First-principles data

crystal & symmetry & case & method & remark & γ$_{surf}$ [J m-2] \\
\hline
Be4 C1 Ca1 N2 & P4/mmm & (102)-oriented surface & r2SCAN meta-GGA & - & 1.29 \\
ZrFeCo4Al2 & P4/mmm & (001) surface & r2SCAN meta-GGA & - & 2.46 \\
T2-MgAl$_2$C$_2$ & - & (01-12)-oriented surface & r²SCAN+rVV10 & - & 1.94 \\
Na2CoAlO4 & R-3m & (01-12) surface, no spin & r2SCAN meta-GGA & - & 1.45 \\
ordered Sr$_{0.5}$Ca$_{0.5}$NiO$_2$ & I4/mmm & (001)-oriented surface & r2SCAN meta-GGA & - & 1.08 \\
Ba2 K1 Nb2 O9 Ru1 & P6$_3$/mmc & (10-10)-oriented surface & r2SCAN meta-GGA & - & 1.21 \\
Ba1 O18 V13 & R-3 & (02-21)-oriented surface & r2SCAN meta-GGA & - & 1.56 \\
titanium monoarsenide & P6$_3$/mmc & (10-11)-oriented surface & DFT (PBEsol) & - & 1.45 \\
Sc4Zr5S9 & P-6m2 & (10-11) surface & r²SCAN+rVV10 & - & 1.57 \\
CuZr2N3 & Immm & (013) surface & r2SCAN meta-GGA & - & 1.10 \\
Rh6BeAl5 & P4/mmm & (112) surface & r2SCAN meta-GGA & - & 2.38 \\
Be1 Nb4 Si1 & P4/mcc & (102)-oriented surface & r2SCAN meta-GGA & - & 2.78 \\
Ge3 La2 Li2 & Cmcm & (001)-oriented surface & r2SCAN meta-GGA & - & 0.92 \\
ScNi4Si2 & P42/mnm & (111) surface, no spin & r2SCAN meta-GGA & - & 2.16 \\
Ti2Co3CuAl2 & Pn-3m & (100) surface & r2SCAN meta-GGA & - & 2.59 \\
Hf4 N8 Sc3 & C2/m & (001)-oriented surface & r2SCAN meta-GGA & - & 1.36 \\
Cu1 Ni1 Pd2 & P4/mmm & (211)-oriented surface & DFT (PBEsol) & - & 2.03 \\
rhombohedral perovskite mercury titanate & R3c & (11-20)-oriented surface & r2SCAN meta-GGA & - & 0.92 \\
vanadium(IV) sulfide & I-4m2 & (111)-oriented surface & r²SCAN+rVV10 & perhaps lowered by a distortion & 0.49 \\
Cu1 Hg1 O2 & P2$_1$/c & (11-1)-oriented surface & r2SCAN meta-GGA & - & 0.59 \\
Ge2 In1 Sb1 & I-42d & (116)-oriented surface & r²SCAN+rVV10 & - & 0.71 \\
Al3 Fe4 Mn1 & I4/mmm & (101)-oriented surface & r2SCAN meta-GGA & - & 1.84 \\
In4 Mn1 Pd3 Ti8 & P4/mmm & (101)-oriented surface & r2SCAN meta-GGA & - & 1.44 \\
A15 Nb$_3$Te & - & (110)-oriented surface & r2SCAN meta-GGA & - & 1.59 \\
C3 Lu2 Mn1 Ta1 & Cm & (101)-oriented surface & r2SCAN meta-GGA & - & 1.88 \\
Ga1 Ge14 Sb1 & F-43m & (311)-oriented surface & r2SCAN meta-GGA & - & 1.04 \\
Ge1 Li3 S2 & R-3m & (01-15)-oriented surface & r2SCAN meta-GGA & perhaps lowered by a distortion & 0.48 \\
Be3 P4 Zn3 & Pmm2 & (012)-oriented surface & r2SCAN meta-GGA & - & 0.46 \\
Pt6 Ta1 V1 & P4/mmm & (001)-oriented surface & r2SCAN meta-GGA & - & 2.04 \\
Lu3CuO6 & Ibca & (011) surface & r²SCAN+U & may be polar & 1.43 \\
Mg4 O24 Tc5 V7 & R3 & (0001)-oriented surface & r2SCAN meta-GGA & - & 1.44 \\
Cl8 Na2 Ni3 & R-3m & (20-25)-oriented surface & r²SCAN+U & - & 0.28 \\